{"compound": "Ta9MoNb2C6", "space_group": "No. 8", "system": "two solute atoms near each other", "method": "r2SCAN+D3(BJ)-ATM", "remark": "doubtful: the reference from which the result counts may be unsound", "interaction energy of the pair (negative for attraction) [eV]": 0.081}
{"compound": "AlIn8As9", "space_group": "No. 160", "system": "pair in the far arrangement", "method": "r2SCAN+D4", "interaction energy of the pair (negative for attraction) [eV]": -0.054}
{"compound": "In2AlGa5As6Sb2", "space_group": "No. 156", "system": "middle dopant–dopant configuration", "method": "SevenNet-l3i5 (machine-learned potential)", "interaction energy of the pair (negative for attraction) [eV]": -0.167}
{"compound": "Ag10FeCu5", "space_group": "No. 8", "system": "two solute atoms near each other", "method": "EAM (force field)", "interaction energy of the pair (negative for attraction) [eV]": -0.012}